First-principles data

## MgHgB4C4 (#10), V_B (q = 0) (site 2 of 2), calculated in a cell of 40 atoms
PBE results
density of states N(E) averaged over approximately E_F ± 0.4 eV: 0.246 states/eV per atom

## TiWRh2 (P4/mmm), (110) surface, 7.9 Å film
PBEsol results
density of states N(E) averaged over approximately E_F ± 0.2 eV: 0.981 states/eV per atom

## InGaSe2 (#164), 2D slab, number of layers: 1
HSE06@PBE results
remark: doubtful
electron affinity (EA): 4.1 eV

## B2 CoFe (Pm-3m), (110) surface, 12.1 Å film
r2SCAN results
workfunction: 4.9 eV

## Na3BiO4 (#13), Li_Na (site 3 of 3), substituted fraction x = 1/12
PBEsol results
substitution energy E_sub: -0.3 eV

## Fe4Co (#139)
MEAM (force field) results
mean atomic volume: 12 A^3/atom

## MoFe2B4 (Immm), (001) surface, 12.5 Å film
WC results
workfunction: 4.3 eV

## KNi2Se2(100) (#139), 5.8 Å thick
PBEsol results
specific surface energy: 0.5 J m-2

## MnFeCo (P3m1)
MEAM (force field) results
mean atomic volume: 12 A^3/atom

## AuCuFe2Bi2 (#115)
PBE results
mean atomic volume: 19 A^3/atom

## W2MoGeSi5(010) (#8), 6.9 Å thick
PBE results
workfunction: 4.3 eV

## Hf2Zr2TiN5 (#12), V_Hf (q = 0), calculated in a cell of 30 atoms
PBEsol results
density of states N(E) averaged over approximately E_F ± 0.4 eV: 0.274 states/eV per atom

## GaAl5As2P4 (#6)
PBE results
remark: doubtful
CBM effective mass: 0.34 mₑ

## CsCl-type BeNi(110), 5.5 Å thick
WC results
remark: doubtful: it includes the strain energy of another functional's geometry
specific surface energy: 2.6 J m-2

## TiSiO4 (titanium orthosilicate) (#65)
mBJ results
theoretical widest DOS gap near the Fermi level E_F: 2.297 eV
theoretical energy gap between occupied and unoccupied states: 2.297 eV

## YSc2InN4 (I-4m2)
LAK results
theoretical widest DOS gap near the Fermi level E_F: 1.371 eV
theoretical energy gap between occupied and unoccupied states: 1.371 eV